DFT results

Crystal & Space group & Case & Method & Result \\
\hline
ScMgRhSn & F-43m & (100) surface & DFT-r2SCAN & workfunction 3.4 eV \\
ordered NaTa$_{0.5}$Nb$_{0.5}$O$_2$ & P-3m1 & - & DFT-r2SCAN & cell volume per atom 11 Å3/atom \\